AlOF in amorphous form, ligand transfer F* + TiCl4 → Cl* + TiFCl3, which hands Cl to a top Al atom (originally bonded to 4 F and 2 O), simulation cell with a 1.39 nm² cross-section parallel to the surface | r²SCAN+rVV10 (remark: one site of one small amorphous model; the starting site has a lower form) | Cl-Al distance at the transition state (a bond that the reaction forms): 2.36 Å | Ti-F distance at the transition state (a bond that the reaction forms): 2.10 Å | Ti-Cl distance at the transition state (a bond that the reaction breaks): 3.12 Å | lower bound on the transition state's imaginary frequency: 58 cm-1
alpha-AlF$_3$ (01-12) slab with one surplus AlF$_3$ formula unit on the surface, ligand transfer F* + NbCl5 → Cl* + NbFCl4, which hands Cl to the added Al atom (originally bonded to 5 F), simulation cell with a 1.92 nm² cross-section parallel to the surface | r²SCAN+rVV10 | Cl-Al distance at the transition state (a bond that the reaction forms): 2.15 Å | Nb-F distance at the transition state (a bond that the reaction forms): 1.94 Å | Nb-Cl distance at the transition state (a bond that the reaction breaks): 2.79 Å | F-Al distance at the transition state (a bond that the reaction breaks): 2.37 Å | lower bound on the transition state's imaginary frequency: 78 cm-1